compound	space group	case	theory	result
InSnCl3	R-3	-	rev-vdW-DF2	density 3.65 g/cm³; energy above competing phases 31 meV/atom
Zr4AsTe5	Cm	-	r²SCAN+rVV10	density 6.52 g/cm³; energy above competing phases 48 meV/atom; cohesive energy 5.04 eV/atom; states at Fermi level 0.42 per eV per atom
NiHo3Si2	Pnma	-	r2SCAN	density 7.93 g/cm³; energy above competing phases -26 meV/atom; states at Fermi level 0.45 per eV per atom
Ga5Li	P6/mmm	-	r²SCAN+rVV10	density 5.21 g/cm³; cohesive energy 2.73 eV/atom; states at Fermi level 0.397 per eV per atom
MoCu2O4	Fddd	-	r2SCAN	density 4.64 g/cm³; energy above competing phases 52 meV/atom; cohesive energy 4.90 eV/atom
AlFe6Ge	P4/mmm	-	r2SCAN	density 7.87 g/cm³; cohesive energy 4.46 eV/atom
TaSb	P213	-	r2SCAN	density 12.66 g/cm³; energy above competing phases 223 meV/atom; cohesive energy 5.23 eV/atom; states at Fermi level 0.71 per eV per atom
Y3C	Immm	-	r²SCAN+rVV10	density 4.49 g/cm³; energy above competing phases 51 meV/atom; cohesive energy 5.46 eV/atom; states at Fermi level 0.65 per eV per atom
LuMnO3	Pnma	-	r²SCAN+U	density 8.38 g/cm³; energy above competing phases 34 meV/atom
Ag13Mg14	Pm-3m	-	r2SCAN	density 5.90 g/cm³; energy above competing phases 2 meV/atom; cohesive energy 2.47 eV/atom; states at Fermi level 0.28 per eV per atom
Sn4CaTe5	R-3m	-	r²SCAN+rVV10	density 5.95 g/cm³; energy above competing phases 26 meV/atom; cohesive energy 3.42 eV/atom
In32C	Pm-3m	no spin	r2SCAN	density 7.23 g/cm³; cohesive energy 2.46 eV/atom; states at Fermi level 0.432 per eV per atom